Calculated properties

Crystal, Functional, Remark, Result
cubic Si (100) deposited on tetragonal GeO2 (100), r²SCAN+rVV10, -, work of separation 2.07 J/m²; shortest distance across 1.63 Å; interface dipole -0.887 eV
rhombohedral BaGeF6 (01-12) deposited on monoclinic MgV2O6 (001), r²SCAN+rVV10, -, work of separation 0.585 J/m²; shortest distance across 2.29 Å; interface dipole -0.688 eV
C2/c ZrMo2O8(001) on F-43m InSb(110), r²SCAN+rVV10, -, work of separation 0.432 J/m²; shortest distance across 2.21 Å; interface dipole 0.665 eV
antiperovskite Ti3AlC (100) deposited on cubic TaN (100), r²SCAN+rVV10, -, work of separation 3.04 J/m²; shortest distance across 2.11 Å; contact potential 1.26 eV
P42/mnm MoO2(100) on R-3m RbNdO2(0001), r²SCAN+rVV10, this method failed a lab check: work of separation, work of separation 0.565 J/m²
tetragonal HfH2 (101) deposited on tetragonal ZnGeP2 (100), r²SCAN+rVV10, this method failed a lab check: work of separation, work of separation 1.71 J/m²
R-3m NaLuS2(10-14) on I-42d CuGaS2(110), r²SCAN+rVV10, -, work of separation 0.676 J/m²; shortest distance across 2.35 Å; interface dipole -1.54 eV
"cubic ZnS (110) deposited on orthorhombic Ta3N5 (001), lattice match 3", r²SCAN+rVV10, -, work of separation 0.770 J/m²; shortest distance across 1.98 Å; interface dipole 0.675 eV
rhombohedral CuGaO2 (01-12) deposited on orthorhombic PdSe2 (001), r²SCAN+rVV10, -, work of separation 0.540 J/m²; shortest distance across 2.74 Å; interface dipole 0.0852 eV
α-Al (111) deposited on face-centered cubic Ag (111), r²SCAN+rVV10, -, work of separation 1.98 J/m²; shortest distance across 2.59 Å; contact potential -0.459 eV
hexagonal VB2 (10-11) deposited on CsCl-type ThTe (110), r²SCAN+rVV10, -, work of separation 2.37 J/m²; shortest distance across 2.50 Å; contact potential 2.11 eV
tetragonal Hf3Si2 (100) deposited on cubic TaN (100), r²SCAN+rVV10, -, work of separation 3.04 J/m²; shortest distance across 2.13 Å; contact potential 0.271 eV
cubic KMgF3 (100) deposited on cubic InAs (100), r²SCAN+rVV10, -, work of separation 0.378 J/m²; shortest distance across 2.51 Å; interface dipole -0.945 eV
cubic BAs (110) deposited on trigonal SiO2 (01-11), r²SCAN+rVV10, -, work of separation 0.820 J/m²; shortest distance across 1.37 Å; interface dipole -0.0449 eV
cubic HfN (100) deposited on fcc Au (100), r²SCAN+rVV10, -, work of separation 2.51 J/m²; shortest distance across 2.74 Å; contact potential -2.99 eV
monoclinic Y2GeO5 (20-1) deposited on hexagonal MoSe2 (0001), r²SCAN+rVV10, -, work of separation 0.368 J/m²; shortest distance across 2.70 Å; interface dipole 0.102 eV
tetragonal MgF2 (100) deposited on cubic GeTe (100), r²SCAN+rVV10, -, work of separation 0.231 J/m²; shortest distance across 3.26 Å; interface dipole 0.317 eV
cubic PbSe (111) deposited on hexagonal CaAgAs (10-10), r²SCAN+rVV10, -, work of separation 1.35 J/m²; shortest distance across 3.00 Å; interface dipole 0.507 eV
marcasite-type CuSe2 (010) deposited on rhombohedral RbSmS2 (10-14), r²SCAN+rVV10, this method failed a lab check: work of separation, work of separation 0.395 J/m²
"cubic GaAs (110) deposited on tetragonal Ba2ZnN2 (101), lattice match 3", r²SCAN+rVV10, -, work of separation 0.450 J/m²; shortest distance across 3.48 Å; interface dipole 2.54 eV
"orthorhombic Pb3O4 (100) deposited on cubic SrF2 (111), lattice match 2", r²SCAN+rVV10, -, work of separation 0.447 J/m²; shortest distance across 2.34 Å; interface dipole 0.380 eV
rhombohedral MgCN2 (01-12) deposited on cubic CsHgF3 (100), r²SCAN+rVV10, -, work of separation 1.14 J/m²; shortest distance across 1.98 Å; interface dipole 1.16 eV
Pm-3m Fe4N(100) on Cmcm ZrSi2(010), r²SCAN+rVV10, -, work of separation 5.45 J/m²; shortest distance across 2.42 Å; contact potential -0.793 eV
tetragonal CoPt (001) deposited on tetragonal Sr2Nb5O9 (001), r²SCAN+rVV10, -, work of separation 1.98 J/m²; shortest distance across 2.14 Å; contact potential 1.62 eV
rhombohedral SrSn2As2 (0001) deposited on cubic FeRh (111), r²SCAN+rVV10, -, work of separation 2.78 J/m²; shortest distance across 2.59 Å; contact potential -0.942 eV
rhombohedral Ni3S2 (01-12) deposited on C40 NbGe2 (10-10), r²SCAN+rVV10, -, work of separation 3.08 J/m²; shortest distance across 2.26 Å; contact potential 1.03 eV
rhombohedral FeBO3 (10-11) deposited on tetragonal SnO2 (100), r²SCAN+rVV10, -, work of separation 0.936 J/m²; shortest distance across 1.86 Å; interface dipole -0.866 eV
"orthorhombic LaInO3 (001) deposited on cubic Ge (110), lattice match 2", r²SCAN+rVV10, -, work of separation 1.41 J/m²; shortest distance across 1.84 Å; interface dipole -0.849 eV
tetragonal Ba2CaWO6 (101) deposited on trigonal CaI2 (0001), r²SCAN+rVV10, -, work of separation 0.281 J/m²; shortest distance across 3.27 Å; interface dipole -0.194 eV
hexagonal Ru (10-10) deposited on tetragonal Nb5Se4 (110), r²SCAN+rVV10, -, work of separation 2.76 J/m²; shortest distance across 2.41 Å; contact potential 1.06 eV
P63/mmc Ti(10-10) on Fm-3m DyH2(111), r²SCAN+rVV10, -, work of separation 2.30 J/m²; shortest distance across 1.90 Å; contact potential 0.878 eV
P63/mmc CuS(0001) on Fm-3m HfN(100), r²SCAN+rVV10, -, work of separation 3.43 J/m²; shortest distance across 2.42 Å; contact potential 1.58 eV